{"formula": "IBr", "sg": "Cmcm", "case": "on the lattice of ICl", "xc": "optB88-vdW", "remark": "doubtful: it relaxed to a cell whose proportions differ from the given one's by over 8%; without LO-TO splitting", "highest zone-center phonon [cm-1]": 187}
{"formula": "Na2AgTlBr6", "sg": "R3", "xc": "DFT (LDA)", "volume [Å³/atom]": 27.4}
{"formula": "GaPSSe3", "sg": "P1", "xc": "PET-OMat-S+D3(BJ) (machine-learned potential)", "formation energy [eV/atom]": -0.32}
{"formula": "Li6S2Se", "sg": "I4/mmm", "case": "-0.75% equibiaxial strain in (001)", "xc": "optB88-vdW", "calculated smallest direct gap [eV]": 3.510}
{"formula": "Ta4CuAl3", "sg": "P3m1", "xc": "BLYP", "density of states within about 0.2 eV of the Fermi level [states/eV per atom]": 0.738}
{"formula": "ScHf3N4", "sg": "Cmmm", "xc": "DFT-HSE06", "volume [Å³/atom]": 11.5}
{"formula": "WCr2", "sg": "Fd-3m", "xc": "DFT-r2SCAN", "density of states within about 0.2 eV of the Fermi level [states/eV per atom]": 1.358}
{"formula": "Fe2Ni", "sg": "Fd-3m", "xc": "PBEsol+SOC", "density of states within about 0.2 eV of the Fermi level [states/eV per atom]": 0.875, "largest spin moment on one atom [μB]": 1.988, "largest orbital moment on one atom, in size [μB]": 0.047}